DFT results

With DFT (PBE), we obtain for the (010) Ba2LaNbO6 surface [C2/m] (9.2 Å thick film) a surface energy of 1.03 J/m2.
Calculations on the (110) surface of Hf2VRh [P4/mmm] (4.5 Å film) with DFT (r2SCAN) (remark: doubtful: it includes the strain energy of another functional's geometry) yield a surface energy of 1.92 J/m2.
With DFT (PBE), we obtain for the (11-20) ordered GaP0.5As0.5 surface [P3m1] (5.9 Å thick film) (remark: doubtful: it includes the strain energy of another functional's geometry) a surface energy of 0.57 J/m2.
Calculations on the (110) CaF2-type cobalt disilicide surface (11.3 Å thick film) with DFT (PBEsol) yield a surface energy of 1.97 J/m2.
With DFT (PBE), we obtain for the (11-20) Al2CS surface [R3m] (8.6 Å thick film) a surface energy of 1.17 J/m2.
With optB88-vdW, we obtain for the (110) ordered Zr0.5Ti0.5Si2 surface [F222] (4.3 Å thick film) (remark: doubtful: it includes the strain energy of another functional's geometry) a surface energy of 1.78 J/m2.
Measurements on Fe (phase not stated) find a mean surface energy of 1.95 J/m² (crystal-vapour). With EAM (force field), we obtain for the (001) elemental iron surface [Fm-3m] (15.4 Å thick film) a surface energy of 1.49 J/m2.
With DFT (PBE), we obtain for the (010) ordered Hf0.5Zr0.5N surface [C2/m] (8.1 Å thick film) a surface energy of 2.66 J/m2.
Calculations on the (11-20) indium gallium zinc oxide surface [R3m] (8.2 Å thick film) with DFT-LDA yield a surface energy of 1.31 J/m2.
With PET-OMAD-S (machine-learned potential), we obtain for the (100) TaMo surface [Cmmm] (9.7 Å thick film) a surface energy of 3.35 J/m2.
Measurements on SiO2 (amorphous) find a mean surface energy of 0.27 J/m² (surface enthalpy). Calculations on the (100) silicon(IV) oxide surface [P21] (4.4 Å thick film) with non-SCC DFTB (tight binding) yield a surface energy of 0.71 J/m2.
Calculations on the (110) α-stannous sulfide surface (9.5 Å thick film) with MS2 yield a surface energy of 0.46 J/m2.